Calculated properties

| formula | space group | case | functional | workfunction [eV] |
|---|---|---|---|---|
| Fe$_{4}$CoAl$_{2}$ (01$\bar{1}$5) | #166 | - | DFT-r2SCAN | 3.92 |
| Hf3Cu4Si4 | Immm | (110) surface | DFT-r2SCAN | 4.70 |
| YZr$_{2}$Ga (111) | #123 | - | r2SCAN+rVV10 | 3.72 |
| Cd$_{3}$Bi$_{4}$As$_{2}$ (010) | #2 | - | r2SCAN+rVV10 | 4.19 |
| OsGe$_{2}$ (osmium digermanide) | #12 | (20$\bar{1}$) facet | DFT-r2SCAN | 4.90 |
| PtTl (20$\bar{2}$1) | #194 | - | DFT-r2SCAN | 4.34 |
| SrMg$_{6}$In$_{2}$ (001) | #123 | - | DFT-r2SCAN | 2.59 |
| A15 Mo$_{3}$Ge (100) | #223 | - | DFT-r2SCAN | 4.34 |
| Y3MgO | Pm-3m | (221) surface | r2SCAN+rVV10 | 3.41 |
| Ta$_{4}$Nb$_{4}$Ru (332) | #139 | - | DFT-r2SCAN | 3.83 |
| LiTa5Ru6 | Immm | (012) surface | DFT-r2SCAN | 3.85 |
| CaRh$_{2}$P$_{2}$ (102) | #139 | - | DFT-r2SCAN | 4.06 |
| YRu (110) | #221 | - | DFT-r2SCAN | 3.77 |
| La5Te7 | P-1 | (-112) surface | r2SCAN+rVV10 | 3.46 |
| TiAs (titanium monoarsenide) | #194 | (10$\bar{1}$0) facet | r2SCAN+rVV10 | 4.43 |
| Pb$_{6}$InTe$_{8}$ (0001) | #148 | - | r2SCAN+rVV10 | 5.24 |
| UHf$_{4}$N$_{5}$ (10$\bar{1}$4) | #166 | - | DFT-r2SCAN | 2.88 |
| RhH2 | Fm-3m | (331) surface | DFT-r2SCAN | 4.89 |
| BaGe$_{6}$ (100) | #63 | - | DFT-r2SCAN | 3.74 |
| tetragonal YMn2Ge2 (001) surface | I4/mmm, No. 139 | - | DFT-r2SCAN | 3.13 |
| Hf$_{3}$Al (30$\bar{3}$1) | #194 | - | DFT-r2SCAN | 3.80 |
| Sc$_{2}$SiP (111) | #63 | - | r2SCAN+rVV10 | 4.09 |
| PdPt4 | Immm | (017) surface | DFT-r2SCAN | 5.46 |
| Ta5Te2 | I4/mmm | (001) surface | r2SCAN+rVV10 | 3.84 |
| Zr$_{4}$NbGa$_{3}$ (111) | #140 | - | DFT-r2SCAN | 3.89 |
| YAgBi$_{2}$ (001) | #129 | - | DFT-r2SCAN | 4.41 |
| CaPt$_{4}$Ga$_{2}$ (301) | #136 | - | DFT-r2SCAN | 4.26 |
| BaPtZn | Pnma | (001) surface | DFT-r2SCAN | 2.02 |
| Ti$_{6}$N (01$\bar{1}$2) | #148 | - | DFT-r2SCAN | 3.79 |
| RuSb (111) | #62 | - | DFT-PBEsol | 4.57 |
| BaPd$_{2}$Ga (120) | #62 | - | r2SCAN+rVV10 | 2.87 |
| AgAu$_{5}$Si (113) | #123 | - | DFT-r2SCAN | 4.98 |